Relaxed structures from a DFT study of O3 adsorbed on bare tetragonal SrTiO3(001), TiO2-ended

They can include metastable forms and reference structures, such as a clean host or a free molecule. Learned potentials proposed many of the starting structures, and made any amorphous part.

A slab (O67Sr16Ti24), relaxed in r2SCAN+rVV10 with the first 40 atoms held:
107
Lattice="11.0046 0 0 0 11.0046 0 0 0 25" pbc="T T F"
O 1.368 1.44 5.019
O 4.113 1.425 5.011
O 6.871 1.44 5.019
O 9.615 1.425 5.011
O 1.376 4.192 5.007
O 4.133 4.176 5
O 6.878 4.192 5.007
O 9.636 4.176 5
O 1.368 6.943 5.019
O 4.113 6.928 5.011
O 6.871 6.943 5.019
O 9.615 6.928 5.011
O 1.376 9.694 5.007
O 4.133 9.679 5
O 6.878 9.694 5.007
O 9.636 9.679 5
Ti 2.747 2.672 5.094
Ti 8.249 2.672 5.094
Ti 5.495 5.42 5.092
Ti 10.997 5.42 5.092
Ti 2.747 8.175 5.094
Ti 8.249 8.175 5.094
Ti 5.495 10.922 5.092
Ti 10.997 10.922 5.092
Sr -0.001 2.709 6.84
Sr 5.502 2.709 6.84
Sr 2.739 5.46 6.839
Sr 8.241 5.46 6.839
Sr -0.001 8.211 6.84
Sr 5.502 8.211 6.84
Sr 2.739 10.963 6.839
Sr 8.241 10.963 6.839
O 5.492 0.015 6.94
O 10.994 0.015 6.94
O 2.755 2.787 6.94
O 8.258 2.787 6.94
O 5.492 5.518 6.94
O 10.994 5.518 6.94
O 2.755 8.29 6.94
O 8.258 8.29 6.94
O 1.485 1.301 8.9
O 6.98 1.304 8.893
O 4.236 1.516 8.88
O 9.729 1.521 8.923
Ti 2.742 2.673 8.889
Ti 8.245 2.677 8.885
O 1.265 4.051 8.896
O 6.769 4.052 8.88
O 4.022 4.273 8.889
O 9.516 4.271 8.903
Ti 5.486 5.431 8.878
Ti 10.983 5.431 8.89
O 1.491 6.795 8.887
O 6.986 6.804 8.873
O 4.242 7.018 8.902
O 9.741 7.021 8.898
Ti 2.74 8.179 8.907
Ti 8.26 8.188 8.887
O 1.27 9.541 8.909
O 6.763 9.557 8.902
O 4.012 9.772 8.896
O 9.505 9.767 8.909
Ti 5.468 10.927 8.884
Ti 10.986 10.926 8.977
O 5.482 0.018 10.847
O 2.798 2.796 10.826
O 0.008 5.524 10.841
O 8.234 8.249 10.843
Sr 5.457 2.709 10.899
Sr 10.979 2.732 10.929
O 8.224 2.796 10.853
Sr 2.722 5.443 10.905
O 5.54 5.508 10.851
Sr 8.246 5.505 10.918
Sr 5.514 8.229 10.903
O 2.782 8.269 10.866
O 0.02 10.986 10.878
Sr 2.704 10.975 10.945
Sr 8.211 10.972 10.925
Sr 10.978 8.249 10.969
O 1.401 1.413 12.643
Ti 2.659 2.718 12.677
Ti 8.147 2.754 12.683
Ti 5.501 5.416 12.683
Ti 10.933 5.491 12.686
O 1.456 6.873 12.748
Ti 2.851 8.082 12.727
Ti 8.178 8.252 12.693
O 9.591 9.676 12.733
Ti 5.409 10.982 12.69
O 4.147 1.384 12.772
O 6.89 1.422 12.764
O 9.602 1.447 12.807
O 1.423 4.136 12.76
O 4.192 4.157 12.767
O 6.926 4.176 12.825
O 9.668 4.155 12.754
O 4.199 6.887 12.792
O 6.917 6.906 12.784
O 9.682 6.905 12.769
O 1.334 9.596 12.77
O 4.124 9.647 12.789
O 6.877 9.649 12.756
Ti 10.787 0.093 12.901
O 1.474 9.127 14.14
O 0.345 10.951 14.758
O 1.579 10.354 14.923

A slab (O67Sr16Ti24), relaxed in r2SCAN+rVV10 with the first 40 atoms held:
107
Lattice="11.0046 0 0 0 11.0046 0 0 0 25" pbc="T T F"
O 1.368 1.44 5.019
O 4.113 1.425 5.011
O 6.871 1.44 5.019
O 9.615 1.425 5.011
O 1.376 4.192 5.007
O 4.133 4.176 5
O 6.878 4.192 5.007
O 9.636 4.176 5
O 1.368 6.943 5.019
O 4.113 6.928 5.011
O 6.871 6.943 5.019
O 9.615 6.928 5.011
O 1.376 9.694 5.007
O 4.133 9.679 5
O 6.878 9.694 5.007
O 9.636 9.679 5
Ti 2.747 2.672 5.094
Ti 8.249 2.672 5.094
Ti 5.495 5.42 5.092
Ti 10.997 5.42 5.092
Ti 2.747 8.175 5.094
Ti 8.249 8.175 5.094
Ti 5.495 10.922 5.092
Ti 10.997 10.922 5.092
Sr -0.001 2.709 6.84
Sr 5.502 2.709 6.84
Sr 2.739 5.46 6.839
Sr 8.241 5.46 6.839
Sr -0.001 8.211 6.84
Sr 5.502 8.211 6.84
Sr 2.739 10.963 6.839
Sr 8.241 10.963 6.839
O 5.492 0.015 6.94
O 10.994 0.015 6.94
O 2.755 2.787 6.94
O 8.258 2.787 6.94
O 5.492 5.518 6.94
O 10.994 5.518 6.94
O 2.755 8.29 6.94
O 8.258 8.29 6.94
O 1.483 1.296 8.928
O 6.992 1.292 8.891
O 4.246 1.514 8.893
O 9.736 1.527 8.894
Ti 2.752 2.679 8.944
Ti 8.242 2.674 8.895
O 1.252 4.049 8.893
O 6.761 4.045 8.89
O 4.013 4.287 8.868
O 9.507 4.281 8.9
Ti 5.475 5.427 8.894
Ti 10.979 5.425 8.895
O 1.496 6.791 8.889
O 6.999 6.798 8.905
O 4.251 7.028 8.883
O 9.749 7.03 8.894
Ti 2.745 8.172 8.895
Ti 8.26 8.188 8.895
O 1.266 9.539 8.902
O 6.76 9.541 8.894
O 4.012 9.772 8.888
O 9.495 9.771 8.863
Ti 5.477 10.924 8.895
Ti 10.978 10.925 8.941
O 2.83 2.837 10.834
O 8.251 2.778 10.85
O 2.792 8.246 10.849
O 10.935 10.941 10.844
Sr 5.457 2.728 10.946
Sr 10.979 2.727 10.913
O 0.001 5.516 10.855
Sr 2.721 5.461 10.944
O 5.496 5.5 10.857
Sr 8.215 5.484 10.931
Sr 5.486 8.222 10.933
O 8.289 8.285 10.862
Sr 2.723 10.966 10.904
O 5.514 10.99 10.851
Sr 8.239 10.98 10.941
Sr 10.985 8.253 10.956
O 1.416 1.382 12.451
O 4.165 1.349 12.749
O 9.658 1.373 12.75
Ti 8.177 2.749 12.692
Ti 5.413 5.476 12.708
Ti 10.922 5.499 12.697
Ti 2.684 8.243 12.695
Ti 8.179 8.249 12.708
O 1.447 9.621 12.739
Ti 5.423 10.993 12.695
Ti 10.921 0.005 12.787
O 6.917 1.388 12.777
Ti 2.635 2.722 12.781
O 1.42 4.115 12.779
O 4.182 4.121 12.812
O 6.932 4.138 12.795
O 9.679 4.127 12.789
O 1.424 6.874 12.778
O 4.176 6.867 12.799
O 6.928 6.894 12.772
O 9.674 6.874 12.796
O 4.191 9.614 12.813
O 6.941 9.635 12.792
O 9.697 9.636 12.847
O 0.618 0.548 14.782
O 2.284 2.049 14.819
O 1.809 0.887 15.211

A slab (O67Sr16Ti24), relaxed in r2SCAN+rVV10 with the first 40 atoms held:
107
Lattice="11.0046 0 0 0 11.0046 0 0 0 25" pbc="T T F"
O 1.368 1.44 5.019
O 4.113 1.425 5.011
O 6.871 1.44 5.019
O 9.615 1.425 5.011
O 1.376 4.192 5.007
O 4.133 4.176 5
O 6.878 4.192 5.007
O 9.636 4.176 5
O 1.368 6.943 5.019
O 4.113 6.928 5.011
O 6.871 6.943 5.019
O 9.615 6.928 5.011
O 1.376 9.694 5.007
O 4.133 9.679 5
O 6.878 9.694 5.007
O 9.636 9.679 5
Ti 2.747 2.672 5.094
Ti 8.249 2.672 5.094
Ti 5.495 5.42 5.092
Ti 10.997 5.42 5.092
Ti 2.747 8.175 5.094
Ti 8.249 8.175 5.094
Ti 5.495 10.922 5.092
Ti 10.997 10.922 5.092
Sr -0.001 2.709 6.84
Sr 5.502 2.709 6.84
Sr 2.739 5.46 6.839
Sr 8.241 5.46 6.839
Sr -0.001 8.211 6.84
Sr 5.502 8.211 6.84
Sr 2.739 10.963 6.839
Sr 8.241 10.963 6.839
O 5.492 0.015 6.94
O 10.994 0.015 6.94
O 2.755 2.787 6.94
O 8.258 2.787 6.94
O 5.492 5.518 6.94
O 10.994 5.518 6.94
O 2.755 8.29 6.94
O 8.258 8.29 6.94
O 1.495 1.29 8.882
O 7.003 1.292 8.879
O 4.243 1.533 8.893
O 9.752 1.531 8.891
Ti 2.745 2.67 8.893
Ti 8.249 2.67 8.894
O 1.253 4.043 8.897
O 6.755 4.041 8.899
O 4.003 4.283 8.906
O 9.507 4.283 8.904
Ti 5.477 5.423 8.895
Ti 10.978 5.43 8.892
O 1.495 6.792 8.88
O 6.998 6.787 8.88
O 4.246 7.031 8.893
O 9.751 7.032 8.884
Ti 2.751 8.178 8.893
Ti 8.24 8.176 8.894
O 1.252 9.543 8.896
O 6.763 9.534 8.898
O 3.999 9.777 8.913
O 9.509 9.783 8.914
Ti 5.478 10.929 8.941
Ti 10.981 10.925 8.896
O 5.523 0.019 10.842
O 8.268 2.764 10.847
O 8.268 8.235 10.849
O 0.021 0.024 10.852
Sr 5.481 2.716 10.949
Sr 10.976 2.731 10.937
O 2.749 2.762 10.851
O 0.009 5.526 10.851
Sr 2.717 5.481 10.935
O 5.511 5.525 10.853
Sr 8.217 5.479 10.939
O 2.746 8.245 10.853
Sr 10.974 8.235 10.934
Sr 8.203 10.98 10.948
Sr 5.48 8.247 10.951
Sr 2.735 10.982 10.957
Ti 8.177 2.742 12.694
Ti 2.662 2.754 12.695
Ti 5.423 5.494 12.696
Ti 10.92 5.496 12.696
Ti 2.661 8.232 12.697
Ti 8.175 8.239 12.696
O 4.184 9.618 12.743
O 6.942 9.623 12.749
Ti 10.928 10.996 12.695
O 1.42 1.389 12.793
O 4.166 1.369 12.756
O 6.929 1.39 12.758
O 9.671 1.366 12.785
O 1.429 4.136 12.781
O 4.183 4.12 12.779
O 6.933 4.132 12.781
O 9.687 4.122 12.775
O 1.413 6.883 12.792
O 4.164 6.868 12.793
O 6.919 6.883 12.793
O 9.67 6.866 12.794
O 1.432 9.632 12.786
O 9.688 9.623 12.767
Ti 5.411 11 12.802
O 5.619 10.957 14.922
O 3.427 10.919 15.128
O 4.54 10.895 15.7

A slab (O67Sr16Ti24), relaxed in r2SCAN+rVV10 with the first 40 atoms held:
107
Lattice="11.0046 0 0 0 11.0046 0 0 0 25" pbc="T T F"
O 1.368 1.44 5.019
O 4.113 1.425 5.011
O 6.871 1.44 5.019
O 9.615 1.425 5.011
O 1.376 4.192 5.007
O 4.133 4.176 5
O 6.878 4.192 5.007
O 9.636 4.176 5
O 1.368 6.943 5.019
O 4.113 6.928 5.011
O 6.871 6.943 5.019
O 9.615 6.928 5.011
O 1.376 9.694 5.007
O 4.133 9.679 5
O 6.878 9.694 5.007
O 9.636 9.679 5
Ti 2.747 2.672 5.094
Ti 8.249 2.672 5.094
Ti 5.495 5.42 5.092
Ti 10.997 5.42 5.092
Ti 2.747 8.175 5.094
Ti 8.249 8.175 5.094
Ti 5.495 10.922 5.092
Ti 10.997 10.922 5.092
Sr -0.001 2.709 6.84
Sr 5.502 2.709 6.84
Sr 2.739 5.46 6.839
Sr 8.241 5.46 6.839
Sr -0.001 8.211 6.84
Sr 5.502 8.211 6.84
Sr 2.739 10.963 6.839
Sr 8.241 10.963 6.839
O 5.492 0.015 6.94
O 10.994 0.015 6.94
O 2.755 2.787 6.94
O 8.258 2.787 6.94
O 5.492 5.518 6.94
O 10.994 5.518 6.94
O 2.755 8.29 6.94
O 8.258 8.29 6.94
O 1.501 1.29 8.881
O 6.998 1.29 8.883
O 4.251 1.531 8.887
O 9.746 1.533 8.894
Ti 2.747 2.669 8.895
Ti 8.246 2.671 8.895
O 1.252 4.04 8.899
O 6.756 4.043 8.897
O 4.005 4.284 8.902
O 9.505 4.283 8.906
Ti 5.475 5.431 8.893
Ti 10.98 5.422 8.896
O 1.497 6.786 8.879
O 6.999 6.792 8.879
O 4.25 7.032 8.882
O 9.749 7.032 8.893
Ti 2.737 8.176 8.894
Ti 8.252 8.178 8.894
O 1.26 9.534 8.899
O 6.754 9.543 8.898
O 4.005 9.784 8.912
O 9.501 9.778 8.913
Ti 5.476 10.926 8.896
Ti 10.98 10.929 8.943
O 0.022 0.017 10.847
O 2.772 2.765 10.844
O 2.77 8.235 10.847
O 5.517 0.024 10.853
Sr 5.475 2.731 10.936
O 8.251 2.76 10.851
O 0.009 5.524 10.851
Sr 2.716 5.478 10.937
O 5.513 5.527 10.851
Sr 8.22 5.48 10.934
Sr 5.472 8.235 10.934
O 8.248 8.247 10.853
Sr 10.981 2.712 10.95
Sr 10.979 8.249 10.952
Sr 2.696 10.979 10.954
Sr 8.232 10.981 10.951
Ti 2.676 2.742 12.692
Ti 8.165 2.752 12.697
Ti 5.419 5.496 12.697
Ti 10.926 5.494 12.695
Ti 2.674 8.239 12.694
Ti 8.165 8.233 12.698
Ti 5.426 10.996 12.696
O 1.43 1.397 12.757
O 4.167 1.366 12.791
O 6.918 1.389 12.79
O 9.659 1.362 12.764
O 1.431 4.133 12.777
O 4.188 4.122 12.775
O 6.933 4.135 12.781
O 9.686 4.118 12.775
O 1.418 6.88 12.788
O 4.171 6.866 12.795
O 6.917 6.884 12.793
O 9.667 6.869 12.788
O 1.441 9.615 12.754
O 4.183 9.624 12.773
O 6.93 9.632 12.784
O 9.675 9.624 12.753
Ti 10.896 10.996 12.805
O 0.076 11.002 14.933
O 1.349 0.002 15.324
O 1.522 0.008 16.559

A slab (O67Sr16Ti24), relaxed in r2SCAN+rVV10 with the first 40 atoms held:
107
Lattice="11.0046 0 0 0 11.0046 0 0 0 25" pbc="T T F"
O 1.368 1.44 5.019
O 4.113 1.425 5.011
O 6.871 1.44 5.019
O 9.615 1.425 5.011
O 1.376 4.192 5.007
O 4.133 4.176 5
O 6.878 4.192 5.007
O 9.636 4.176 5
O 1.368 6.943 5.019
O 4.113 6.928 5.011
O 6.871 6.943 5.019
O 9.615 6.928 5.011
O 1.376 9.694 5.007
O 4.133 9.679 5
O 6.878 9.694 5.007
O 9.636 9.679 5
Ti 2.747 2.672 5.094
Ti 8.249 2.672 5.094
Ti 5.495 5.42 5.092
Ti 10.997 5.42 5.092
Ti 2.747 8.175 5.094
Ti 8.249 8.175 5.094
Ti 5.495 10.922 5.092
Ti 10.997 10.922 5.092
Sr -0.001 2.709 6.84
Sr 5.502 2.709 6.84
Sr 2.739 5.46 6.839
Sr 8.241 5.46 6.839
Sr -0.001 8.211 6.84
Sr 5.502 8.211 6.84
Sr 2.739 10.963 6.839
Sr 8.241 10.963 6.839
O 5.492 0.015 6.94
O 10.994 0.015 6.94
O 2.755 2.787 6.94
O 8.258 2.787 6.94
O 5.492 5.518 6.94
O 10.994 5.518 6.94
O 2.755 8.29 6.94
O 8.258 8.29 6.94
O 1.49 1.294 8.884
O 7.002 1.296 8.878
O 4.237 1.529 8.894
O 9.75 1.527 8.889
Ti 2.741 2.674 8.892
Ti 8.25 2.672 8.893
O 1.257 4.047 8.896
O 6.759 4.043 8.901
O 4.006 4.279 8.907
O 9.511 4.28 8.904
Ti 5.478 5.423 8.895
Ti 10.977 5.438 8.889
O 1.491 6.795 8.877
O 6.997 6.786 8.879
O 4.243 7.025 8.895
O 9.75 7.027 8.884
Ti 2.754 8.183 8.891
Ti 8.233 8.182 8.893
O 1.255 9.546 8.898
O 6.772 9.531 8.898
O 3.999 9.767 8.914
O 9.514 9.778 8.916
Ti 10.98 10.926 8.895
Ti 5.477 10.935 8.964
O 5.525 0.018 10.832
O 8.275 2.769 10.847
O 0.017 0.024 10.854
Sr 5.48 2.701 10.946
Sr 10.977 2.733 10.924
O 2.743 2.769 10.852
O 0.013 5.527 10.855
Sr 2.718 5.482 10.923
O 5.511 5.526 10.855
Sr 8.219 5.479 10.929
O 2.737 8.236 10.855
O 8.273 8.228 10.85
Sr 10.974 8.235 10.922
Sr 5.478 8.261 10.948
Sr 8.19 10.979 10.942
Sr 2.747 10.982 10.951
O 4.157 1.367 12.74
O 6.928 1.394 12.743
Ti 8.178 2.735 12.694
Ti 2.668 2.75 12.695
Ti 5.429 5.494 12.695
Ti 10.926 5.497 12.699
Ti 2.667 8.235 12.698
Ti 8.175 8.246 12.697
O 4.172 9.622 12.727
O 6.938 9.617 12.738
Ti 10.934 10.996 12.693
O 1.413 1.39 12.79
O 9.668 1.369 12.789
O 1.428 4.136 12.789
O 4.18 4.121 12.781
O 6.93 4.133 12.783
O 9.687 4.125 12.781
O 1.413 6.884 12.803
O 4.163 6.871 12.795
O 6.918 6.88 12.797
O 9.672 6.867 12.801
O 1.424 9.632 12.783
O 9.683 9.624 12.771
Ti 5.394 10.995 12.88
O 5.618 10.997 14.897
O 3.396 10.97 15.227
O 4.533 10.985 15.761

A slab (O67Sr16Ti24, net moment 1.8 μB), relaxed in r2SCAN+rVV10 with the first 40 atoms held:
107
Lattice="11.0046 0 0 0 11.0046 0 0 0 25" pbc="T T F"
O 1.368 1.44 5.019
O 4.113 1.425 5.011
O 6.871 1.44 5.019
O 9.615 1.425 5.011
O 1.376 4.192 5.007
O 4.133 4.176 5
O 6.878 4.192 5.007
O 9.636 4.176 5
O 1.368 6.943 5.019
O 4.113 6.928 5.011
O 6.871 6.943 5.019
O 9.615 6.928 5.011
O 1.376 9.694 5.007
O 4.133 9.679 5
O 6.878 9.694 5.007
O 9.636 9.679 5
Ti 2.747 2.672 5.094
Ti 8.249 2.672 5.094
Ti 5.495 5.42 5.092
Ti 10.997 5.42 5.092
Ti 2.747 8.175 5.094
Ti 8.249 8.175 5.094
Ti 5.495 10.922 5.092
Ti 10.997 10.922 5.092
Sr -0.001 2.709 6.84
Sr 5.502 2.709 6.84
Sr 2.739 5.46 6.839
Sr 8.241 5.46 6.839
Sr -0.001 8.211 6.84
Sr 5.502 8.211 6.84
Sr 2.739 10.963 6.839
Sr 8.241 10.963 6.839
O 5.492 0.015 6.94
O 10.994 0.015 6.94
O 2.755 2.787 6.94
O 8.258 2.787 6.94
O 5.492 5.518 6.94
O 10.994 5.518 6.94
O 2.755 8.29 6.94
O 8.258 8.29 6.94
O 1.473 1.299 8.928
O 6.987 1.296 8.887
O 4.244 1.499 8.895
O 9.725 1.519 8.899
Ti 8.233 2.679 8.889
O 1.257 4.057 8.898
O 6.769 4.052 8.892
O 4.023 4.279 8.866
O 9.514 4.272 8.906
Ti 5.471 5.435 8.889
Ti 10.977 5.433 8.889
O 1.49 6.793 8.887
O 6.993 6.803 8.911
O 4.248 7.019 8.881
O 9.743 7.021 8.894
Ti 2.738 8.175 8.892
Ti 8.258 8.199 8.889
O 1.278 9.54 8.907
O 6.771 9.545 8.893
O 4.024 9.76 8.898
O 9.502 9.759 8.865
Ti 5.473 10.932 8.89
Ti 2.749 2.688 8.96
Ti 10.98 10.935 8.953
O 2.833 2.836 10.823
O 2.794 8.228 10.85
O 10.934 10.938 10.841
Sr 5.442 2.729 10.935
Sr 10.98 2.727 10.889
O 8.236 2.781 10.852
Sr 2.721 5.448 10.936
O 5.495 5.5 10.863
Sr 8.214 5.488 10.91
O 10.998 5.532 10.857
Sr 5.487 8.223 10.912
O 8.289 8.284 10.869
Sr 10.986 8.266 10.945
Sr 2.718 10.975 10.888
O 5.533 10.989 10.852
Sr 8.25 10.983 10.927
O 1.406 1.385 12.423
O 4.155 1.336 12.737
O 9.644 1.375 12.735
Ti 8.183 2.747 12.688
Ti 5.416 5.467 12.712
Ti 10.934 5.497 12.692
Ti 2.689 8.249 12.692
Ti 8.192 8.252 12.711
O 1.451 9.62 12.729
Ti 5.428 11.003 12.69
Ti 10.928 0.024 12.829
O 6.907 1.39 12.791
Ti 2.604 2.698 12.835
O 1.409 4.122 12.754
O 4.176 4.121 12.82
O 6.925 4.141 12.807
O 9.668 4.131 12.786
O 1.42 6.875 12.793
O 4.176 6.864 12.819
O 6.928 6.896 12.786
O 9.671 6.877 12.812
O 4.196 9.602 12.796
O 6.942 9.635 12.81
O 9.694 9.639 12.854
O 0.562 0.549 14.74
O 2.195 2.121 14.778
O 1.817 0.864 15.079

A slab (O67Sr16Ti24), relaxed in r2SCAN+rVV10 with the first 40 atoms held:
107
Lattice="11.0046 0 0 0 11.0046 0 0 0 25" pbc="T T F"
O 1.368 1.44 5.019
O 4.113 1.425 5.011
O 6.871 1.44 5.019
O 9.615 1.425 5.011
O 1.376 4.192 5.007
O 4.133 4.176 5
O 6.878 4.192 5.007
O 9.636 4.176 5
O 1.368 6.943 5.019
O 4.113 6.928 5.011
O 6.871 6.943 5.019
O 9.615 6.928 5.011
O 1.376 9.694 5.007
O 4.133 9.679 5
O 6.878 9.694 5.007
O 9.636 9.679 5
Ti 2.747 2.672 5.094
Ti 8.249 2.672 5.094
Ti 5.495 5.42 5.092
Ti 10.997 5.42 5.092
Ti 2.747 8.175 5.094
Ti 8.249 8.175 5.094
Ti 5.495 10.922 5.092
Ti 10.997 10.922 5.092
Sr -0.001 2.709 6.84
Sr 5.502 2.709 6.84
Sr 2.739 5.46 6.839
Sr 8.241 5.46 6.839
Sr -0.001 8.211 6.84
Sr 5.502 8.211 6.84
Sr 2.739 10.963 6.839
Sr 8.241 10.963 6.839
O 5.492 0.015 6.94
O 10.994 0.015 6.94
O 2.755 2.787 6.94
O 8.258 2.787 6.94
O 5.492 5.518 6.94
O 10.994 5.518 6.94
O 2.755 8.29 6.94
O 8.258 8.29 6.94
O 1.472 1.299 8.928
O 6.986 1.296 8.887
O 4.244 1.5 8.895
O 9.725 1.52 8.899
Ti 8.236 2.677 8.889
O 1.255 4.057 8.898
O 6.768 4.052 8.892
O 4.022 4.281 8.865
O 9.513 4.273 8.906
Ti 5.474 5.433 8.889
Ti 10.979 5.431 8.889
O 1.49 6.793 8.887
O 6.993 6.804 8.911
O 4.247 7.02 8.881
O 9.742 7.022 8.894
Ti 2.741 8.174 8.892
Ti 8.26 8.198 8.889
O 1.276 9.54 8.907
O 6.769 9.545 8.893
O 4.022 9.761 8.898
O 9.5 9.761 8.865
Ti 5.475 10.93 8.89
Ti 2.751 2.686 8.96
Ti 10.982 10.933 8.953
O 2.834 2.836 10.823
O 2.794 8.228 10.85
O 10.933 10.938 10.841
Sr 5.443 2.728 10.936
Sr 10.981 2.726 10.89
O 8.236 2.781 10.852
Sr 2.721 5.447 10.936
O 5.494 5.5 10.863
Sr 8.215 5.487 10.91
O 10.997 5.531 10.857
Sr 5.488 8.223 10.913
O 8.289 8.284 10.869
Sr 10.987 8.265 10.946
Sr 2.718 10.974 10.889
O 5.533 10.989 10.852
Sr 8.251 10.982 10.928
O 1.406 1.385 12.423
O 4.155 1.336 12.736
O 9.644 1.375 12.734
Ti 8.184 2.746 12.688
Ti 5.417 5.466 12.712
Ti 10.934 5.496 12.692
Ti 2.69 8.248 12.692
Ti 8.192 8.251 12.712
O 1.451 9.62 12.729
Ti 5.428 11.002 12.69
Ti 10.929 0.022 12.829
O 6.907 1.39 12.791
Ti 2.605 2.697 12.835
O 1.409 4.122 12.754
O 4.176 4.121 12.821
O 6.926 4.141 12.807
O 9.668 4.13 12.786
O 1.42 6.875 12.793
O 4.176 6.863 12.819
O 6.928 6.895 12.786
O 9.672 6.877 12.812
O 4.196 9.601 12.797
O 6.943 9.635 12.81
O 9.695 9.638 12.855
O 0.565 0.547 14.739
O 2.198 2.118 14.778
O 1.822 0.859 15.073
